Calculated properties

According to PBEsol ΔSCF on HSE06 geometries, a Ga atom (bonded to 5 O at 1.77 to 2.02 Å; 0.5 Å into the amorphous SiO2 from the interface) in a stack of amorphous SiO2 on the (010) surface of β-Ga2O3 (remark: atoms' shifts narrowly missed their lab check; one small model of the interface; includes this model's interface dipole) has a core-level Ga 2p binding-energy shift (relative to the mean line inside the β-Ga2O3) of 0.87 eV, an initial-state part of the Ga 2p shift (relative to the mean line inside the β-Ga2O3) of 0.55 eV and a final-state (screening) part of the Ga 2p shift (relative to the mean line inside the β-Ga2O3) of 0.32 eV.
At the r²SCAN with a full core hole level, an O atom (neighbours Ga at 1.84 Å (which has 4 O), Ga at 1.91 Å (3 O), In at 2.16 Å (6 O); 3.09 Å from the defect) at an O vacancy (charge 0; the missing O was bonded to 2 In, 1 Ga and 1 Zn; nearest metals Ga at 1.7 Å, Zn at 1.7 Å, In at 2.5 Å, In at 3.0 Å and Ga at 3.5 Å) in In-Ga-Zn oxide (amorphous, 5:1:3 metal atomic ratio) (spectral broadening 1 eV, measured ZnO peak used as the energy calibration standard) (remark: not checked against measurements; a learned potential made the glass) shows a peak cross-section of the O K-edge absorption (1st of 4 peaks) of 0.93 Mb, a peak cross-section of the O K-edge absorption (2nd of 4 peaks) of 0.94 Mb, a peak cross-section of the O K-edge absorption (3rd of 4 peaks) of 0.92 Mb and a peak cross-section of the O K-edge absorption (4th of 4 peaks) of 0.34 Mb.
According to scalar-relativistic Hartree-Fock, an isolated system of one neutral beryllium atom and one neutral copper atom (state: lowest found, energy reference: free atoms) (remark: not checked against measurements) has an interaction energy (0.1 Å apart) of 8265.3 eV, an interaction energy (0.125 Å apart) of 5763.6 eV, an interaction energy (0.15 Å apart) of 4199.4 eV, an interaction energy (0.2 Å apart) of 2400.1 eV, an interaction energy (0.25 Å apart) of 1469.3 eV and an interaction energy (0.3 Å apart) of 954.0 eV.
According to r²SCAN+rVV10, one molecule of CH4 on a pristine free-standing double layer of hexagonal SiO2 (in its well within the opening) has a distance of its centre of mass from the sheet's mid-plane of 0.23 Å, a Bader charge of the molecule of -0.01 e, a shortest distance from the molecule's H to the sheet's O of 2.31 Å, a shortest distance from the molecule's H to the sheet's Si of 2.68 Å, a longest C-H bond length in the molecule of 1.089 Å and a widening of the opening (mean in-plane move of the nearest atoms away from the guest) of 0.04 Å.
At the scalar-relativistic Hartree-Fock level, an isolated system of one neutral helium atom and one neutral lanthanum atom (state: lowest found, energy reference: free atoms) (remark: not checked against measurements) shows an interaction energy (0.35 Å apart) of 675.3 eV, an interaction energy (0.4 Å apart) of 491.2 eV, an interaction energy (0.45 Å apart) of 369.3 eV, an interaction energy (0.5 Å apart) of 283.1 eV, an interaction energy (0.6 Å apart) of 172.0 eV and an interaction energy (0.7 Å apart) of 107.0 eV.
According to harmonic transition-state theory on r²SCAN+rVV10//rev-vdW-DF2, CH3O(ads) → HCHO(ads) + H(ads) on CoAl(110) with mixed Al/Co termination (remark: the same calculation in rev-vdW-DF2 missed its lab check on barriers; the slab's lower magnetic state isn't used) has a log10 of the forward rate constant in s⁻¹ (200 °C) of 5.3, a log10 of the forward rate constant in s⁻¹ (300 °C) of 6.7, a log10 of the forward rate constant in s⁻¹ (400 °C) of 7.6 and a log10 of the backward rate constant in s⁻¹ (300 °C, per site at unit coverages) of 3.1.
At the r²SCAN+rVV10 level, bare 2×1-reconstructed diamond(100), dimers symmetric, following hydrogen adsorption to 2.0 × 10¹⁴ cm⁻² (1.01 nm² surface cell) (remark: r2SCAN+rVV10's magnetism here may be an artefact) shows a mean Bader charge before the modification (surface C bonded to 1 H of the added atoms) of -0.04 e, a mean Bader charge after the modification (surface C bonded to 1 H of the added atoms) of 0.03 e, a mean length of the intact back bonds to C before the modification (surface C bonded to 1 H of the added atoms) of 1.469 Å and a mean length of the intact back bonds to C after the modification (surface C bonded to 1 H of the added atoms) of 1.559 Å.
At the B3LYP-D4/C-PCM level, aqueous Zr–N bond cleavage by HF and H3O⁺ in the Zr(OH)3-NHZr(OH)3 cluster model of an oxidized zirconium nitride surface (explicit solvation by 3 extra waters, 1 molar etchant in preassociated form, bond from metal to entering group formed first) (remark: this method missed its lab check; rough, as its top isn't a saddle; the metal has fewer neighbors than in many solids, so may react far more easily than its film; the metal may hold too few waters; ωB97M-V's barriers on metals are below measured ones; forms with a further bridge, which can be much lower, were left out) shows a Gibbs energy rise at 25 °C (between the two points that set ωB97M-V's barrier) of 51.4 kJ/mol.
At the ωB97X-D3(BJ) level, gaseous ZnCl(NEtMe)⁺ (doublet, cation of: chloro(ethylmethylamido)zinc) shows a zero-point energy of 3.003 eV.
According to HSE06-D3(BJ) on r²SCAN+rVV10 geometries, single-layer InSe stacked on polar single-layer Al2Te3 with the α-In2Se3 structure (1×1/1×1 interface, polar sheet strained to commensurability, its P toward InSe, contact on its CN = 4 side) (remark: not checked against measurements) has an electrostatic potential step (vacuum above minus below) of 1.399 V.
At the DD-PBE0 on r²SCAN geometries level, an isolated Ca atom dissolved in sp²-bonded a-BN (q = +2, E_F = E_g/2 above the VBM, average of the lowest-energy sites of all cells) (remark: not checked against measurements; the glass is a bond-switching model; the glass settled further in some cells; this method may prefer other sites) shows a solution energy (against a free Ca atom) of -3.77 eV.
At the DFT-r2SCAN level, a S_C center in 4H-silicon carbide (space group P6_3mc, hexagonal) (4H polytype, charge 0, on the C site with 4 Si at 1.88 to 1.90 Å, atom: S with 4 Si at 2.16 to 2.49 Å, part of the defect) shows a Bader charge of S (ground state) of -1.54 e.